Calculated properties

Crystal	Symmetry	Theory	E_form [eV/atom]
Zn5CdSiO8	Immm, orthorhombic	HSE	-1.63